Simulation summary

We ran DFT-PBEsol on Ti3Pt4Bi4 [I-42m] (+2% biaxial strain in the (100) plane) and found that its V/N is 22.8 A^3/atom. We ran GAM on Pb2CuO2ClBr [#107] and found that its average DOS within approximately ±0.2 eV of the Fermi level is 0.192 states/eV per atom. We ran SCAN on cubic CaVO3 [#221] and found that its average DOS within approximately ±0.2 eV of the Fermi level is 0.281 states/eV per atom, its spin polarization near the Fermi level is 89.85 % and its maximum local spin moment is 0.969 Bohr magnetons. When FeCo5Zn2 [#139] is calculated with MACE-MPA-0 (machine-learned potential), the V/N is 11.8 A^3/atom. When Hf3Zr2N4 [C2/m] (at 5 GPa) is calculated with PET-OMAD-S (machine-learned potential), the V/N is 12.5 A^3/atom. When Rb2FeSe2 [Ibam] is calculated with r²SCAN+rVV10 (remark: doubtful: it includes the strain energy of another functional's geometry), the ΔHf is -1.04 eV per atom. When LuCuO2 [#166] is calculated with DFT-PBEsol, the V/N is 14.3 A^3/atom. When Y6As2SbBi3 [#12] (pressurized to 3 GPa) is calculated with DFT (r2SCAN), the average DOS within approximately ±0.4 eV of the Fermi level is 0.129 states/eV per atom.